With DFT-r2SCAN, we obtain for a substitutional Cl impurity at the S site (ClS) (3-fold site) in Hf5S8 (space group No. 166) (1 in 16) a substitution energy of 0.26 eV.
With DFT-PBEsol, we obtain for a substitutional In impurity at the Ga site (InGa) (site 1 of 2) in Al2Ga4P3As3 (space group No. 115) (1 in 16) a substitution energy of 0.45 eV.
With DFT-PBEsol, we obtain for a substitutional F impurity at the N site (F_N) (next to 3 Mo and 3 V) in Mo2VTiN4 (space group No. 187) (1 in 16) a substitution energy of 0.66 eV.
Calculations on Zn substituting for In in In2Si2O7 (space group Fd-3m) (1 in 8) with r2SCAN+rVV10 yield a substitution energy of 1.95 eV.
Calculations on a substitutional Na impurity at the Zr site (NaZr) in InZr2N (space group No. 194) (1 in 16) with r2SCAN+SOC (remark: doubtful: it includes the strain energy of another functional's geometry) yield a substitution energy of 2.00 eV.
With r2SCAN+D3(BJ), we obtain for a substitutional Na impurity at the K site (NaK) in B1 potassium hydride (1 in 16) (remark: doubtful: it includes the strain energy of another functional's geometry) a substitution energy of 0.27 eV.
With DFT-HSE06, we obtain for Zn substituting for Si in A15 W3Si (space group Pm-3n) (1 in 8) a substitution energy of 0.78 eV.
Calculations on a substitutional Tl impurity at the In site (TlIn) (site 2 of 4) in In5Rh (space group No. 51) (1 in 20) with MS-B86bl (remark: doubtful: it includes the strain energy of another functional's geometry) yield a substitution energy of 0.13 eV.
With DFT-PBEsol, we obtain for a substitutional Pb impurity at the Ag site (PbAg) in AgZrHf (space group No. 129) (1 in 8) a substitution energy of -0.04 eV.
With DFT-PBEsol, we obtain for a substitutional Cd impurity at the Al site (CdAl) (next to 10 Al and 3 Co) in Al5Co2 (space group No. 194) (1 in 20) a substitution energy of 1.07 eV.
Calculations on Cd substituting for Mg in MgSc2CSn (space group P2/m) (1 in 6) with DFT-r2SCAN yield a substitution energy of 1.21 eV.
With DFT-PBEsol, we obtain for a substitutional W impurity at the Nb site (WNb) in NbAgCs2Se4 (space group No. 70) (1 in 4) a substitution energy of 2.46 eV.
With vdW-DF-C09, we obtain for Li substituting for Ag in Zr2AgSe4 (space group I41/amd) (1 in 4) (remark: doubtful: it includes the strain energy of another functional's geometry) a substitution energy of -2.22 eV.
Calculations on In substituting for Mg in MgYAu2 (space group Fm-3m) (1 in 8) with r2SCAN+SOC yield a substitution energy of 0.09 eV.
Calculations on a substitutional C impurity at the N site (CN) in GaZr3N2 (space group No. 194) (1 in 12) with DFT-HSE06 yield a substitution energy of 1.48 eV.
With SevenNet-l3i5 (machine-learned potential), we obtain for a substitutional Sb impurity at the S site (SbS) (5-fold site) in AgLaBaS3 (space group No. 63) (1 in 18) a substitution energy of 2.57 eV.